According to LAK with a full core hole on r2SCAN geometries, an O atom (neighbours In at 2.04 Å (which has 5 O), In at 2.10 Å (5 O), In at 2.11 Å (5 O), In at 2.44 Å (7 O)) in amorphous In-Ga-Zn-O (In:Ga:Zn = 4:1:1) (defect-free, quenched sample 7, rearranged to a lower form, 1 eV broadening, energy scale calibrated to ZnO's measured peak) (remark: such values missed their lab check; a learned potential made the glass) has a photon energy at which the O K-edge absorption cross section first reaches 0.25 Mb of 531.79 eV, an intensity-weighted mean energy of the O K-edge absorption (528–548 eV) of 538.36 eV, an O K-edge NEXAFS peak position (1st of 2) of 533.3 eV and a photon energy of O K-edge absorption peak 2 of 2 of 539.1 eV.
At the r2SCAN ΔSCF on r2SCAN+rVV10 geometries level, a Si atom (bonded to 2 H and 2 N, and to O of the surface) of intact adsorbed SiH2(NHtBu)2 on bare MgO (100) substrate (coverage 0.71 per nm²) (remark: not checked against measurements) shows a core-level Si 2p3/2 binding-energy shift (relative to Si bonded to 2 H and 2 N in gaseous SiH2(NHtBu)2) of -0.77 eV, an initial-state part of the Si 2p3/2 shift (relative to Si bonded to 2 H and 2 N in gaseous SiH2(NHtBu)2) of 0.42 eV and a final-state (screening) part of the Si 2p3/2 shift (relative to Si bonded to 2 H and 2 N in gaseous SiH2(NHtBu)2) of -1.19 eV.
At the optB88-vdW on rev-vdW-DF2 geometries level, an ordered monolayer of the phosphonic acid C12H24F3O3P (R-PO(OH)2 → RPO3H* + H*, R = 12,12,12-trifluorododecyl, H* on a surface anion) on adsorbate-free rutile-type TiO2(110) (3.92 molecules per nm², 3 per cell) (remark: this kind of calculation missed its lab check; sensitive to the slab's thickness; such changes were mostly too negative; not every molecule is bonded to the surface; protons moved, so the layer isn't quite the equation's product) shows a ΔΦ (vacuum level shift, no band bending) of -0.24 eV.
According to r2SCAN meta-GGA, (100) cleavage through a layer of interstitial B in Cu (Fm-3m, cubic) (3.92 B per nm² or 1 per 4 primitive cells of the plane, neutral cell, cut between atomic planes 1.79 Å apart, with B in the crystal before cleaving) (remark: estimated from the stress that remains) has a sheet-normal dilatation of 0.30 Å.
According to rev-vdW-DF2, the surface step CpRh(cod)* → CpRh(cyclo[CH2CH2CHCHCH2CHCHCH])* + H* on the Rh(100) surface (cod: 1,5-cyclooctadiene) (remark: this method puts whole depositions too far uphill; an adsorbate's ring lies on the surface, and has nearly left its metal) has a ΔE_rxn (species adsorbed separately) of -1.74 eV.
According to rev-vdW-DF2, the transition state for diffusion of F into the Al/Ni-terminated NiAl(110) surface (the most weakly bound atom of an adsorbed layer of 5.7 F atoms/nm² (4 per cell), with the others left on the surface, between its most stable site up to 2.15 Å deep and that 2.15 to 4.3 Å deep) (remark: the saddle leads to a state with a displaced host atom) has a net Bader charge of F of -0.95 e.
According to HSE06 hybrid DFT, Al on Zr's site next to La on Hf's site in HfZrO4 (Pc) (polar orthorhombic phase, Hf and Zr in alternate (001) planes, charge -1, spin 1/2, about C1 symmetry, nucleus: Al with 5 O at 1.84 to 1.99 Å, part of the defect, 1.88 Å from the atom with the most spin) (remark: this charge is never the stable one; the isotropic part lacks core polarization) has a principal ²⁷Al hyperfine coupling of smallest magnitude of -8.35 MHz, an intermediate-magnitude principal component of A(²⁷Al) of -11.0 MHz and a ²⁷Al principal hyperfine constant Aii (largest in magnitude) of -11.5 MHz.
According to r2SCAN meta-GGA, a freestanding 0.76-nm-diameter nanowire oriented along the [001] direction of Ni2 Si1 (Pnma, orthorhombic) (30 atoms per repeat, as Ni20Si10) (remark: not checked against measurements; magnetic here, unlike the bulk, perhaps spuriously) has an energy per atom relative to the bulk crystal at 0 K of 0.799 eV/atom and an energy relative to bulk, normalised to the nominal surface area (T = 0 K) of 2.29 J m-2.
At the HISS level, interstitial H in amorphous In-Si oxide (In:Si = 14:1) (mean over sites) (remark: a learned potential made the glass; not checked against measurements; leaves out levels buried in the valence band, so may be too shallow; some of its traps are shallow in r2SCAN, and may ionise in a larger cell) shows a filled KS level relative to the conduction band edge, charge state -1, as a hydroxyl next to two trapped electrons of -1.02 eV.
At the r2SCAN with half a core hole level, an O atom (neighbours In at 2.07 Å (which has 5 O), In at 2.10 Å (6 O), In at 2.20 Å (6 O)) in amorphous indium zinc oxide with an atomic In:Zn ratio of 5:1 (defect-free, quenched sample 2, rearranged to a lower form, 1 eV broadening, energy scale calibrated to ZnO's measured peak) (remark: not checked against measurements; a learned potential made the glass) shows a peak absorption cross section at the oxygen K edge (1st peak out of 4) of 0.96 Mb, a σ_peak (O K-edge, 2nd of 4 peaks) of 0.80 Mb, an O K-edge XANES intensity at the top of peak 3 of 4 (as a cross section) of 1.02 Mb and an absolute height of the 4th of 4 oxygen K-edge XAS peaks of 0.48 Mb.
At the harmonic transition-state theory on RPBE//rev-vdW-DF2 level, the reaction Ir(cyclo[CH2CH2CHCHCH2CHCHCH])(Cp)* → Ir(Cp)* + cyclo[CH2CH2CHCHCH2CHCHCH]* on Ir(100) (remark: a much lower path may exist; an earlier saddle may be higher) shows a log10(k_rev/s⁻¹) at 300 °C, per site at unit coverages of -12.2.
At the DFT (PBEsol) level, the band of the skeletal bend at C bonded to O and Ru (mixed with the skeletal bend at Ru bonded to C and 9 Ru; 2 modes per cell) at the reacting site after the step Ni(CO)4 → Ni(CO)3* + CO* on clean (0001) surface of ruthenium (1.0 nm² cell) (remark: such values missed their lab check in r2SCAN+rVV10; the product may have lower forms) shows an intensity-weighted centroid of the harmonic frequencies of 418 cm^-1.
According to HSE06 on r2SCAN geometries, an O atom (bonded to 1 In, 1 Ga and 2 Zn; 3.47 Å from the defect) at an O vacancy (charge +2; the missing O was bonded to 1 In, 2 Ga and 1 Zn; nearest metals Zn at 2.2 Å, Ga at 2.3 Å, Ga at 2.3 Å, In at 2.5 Å and Ga at 3.3 Å) in amorphous In-Ga-Zn-O (In:Ga:Zn = 2:3:1) (remark: such values missed their lab check; a learned potential made the glass; includes a lasting rearrangement of the glass) has a nuclear quadrupole coupling constant C_Q of ¹⁷O of -1.95 MHz.
According to HISS, a C dangling bond (backed by three Si, a C adatom over a second-layer C) near the interface of SiO2 on the polar faces of 4H-SiC (model 2) (0.5 Å into the amorphous SiO2 from interface 1, the Si face, (0001), of 4H-SiC against SiO2, total charge 0, reaction: C• + H2 → C-H + H) (remark: one path at one site in one model; the same calculation in HSE06 missed its lab check) has a reaction energy for infinitely separated reactants and products of -0.19 eV.
According to r2SCAN ΔSCF on r2SCAN+rVV10 geometries, a C atom (in a molecule with no bond to the surface; bonded to H and 2 C; one of 4 alike) of intact adsorbed benzotriazole on OH/H-terminated Si(100)-(2×1) (one of each per dimer, all OH on the same side of the dimer row) (coverage 0.85 per nm²) (remark: not checked against measurements; the surface is metastable, as it has a lower form) has a core-level C 1s binding-energy shift (relative to C bonded to H and 2 C in gaseous benzotriazole, a mean over 4 such atoms) of -0.62 eV, an initial-state part of the C 1s shift (relative to C bonded to H and 2 C in gaseous benzotriazole, a mean over 4 such atoms) of 0.47 eV and a final-state (screening) part of the C 1s shift (relative to C bonded to H and 2 C in gaseous benzotriazole, a mean over 4 such atoms) of -1.09 eV.
At the HSE06-D3(BJ)//r2SCAN+rVV10 level, the reaction O-SiH2(NHtBu)* + NH2 → O-SiH(NHtBu)* + NH3 (hydrogen abstraction by a radical; following O-H* + SiH2(NHtBu)2 → O-SiH2(NHtBu)* + tBuNH2; the grafted Si is bonded to one O of the surface) on hydroxylated α-cristobalite SiO2(101) (single silanols, 4.9 OH/nm²) (1.63 nm² cell) (remark: not checked against measurements) shows a ΔE from infinitely separated reactants to infinitely separated products of -0.87 eV, an energy of reaction with all products still adsorbed, relative to the isolated reactants of -1.48 eV and a desorption energy of the gas-phase product of 0.62 eV.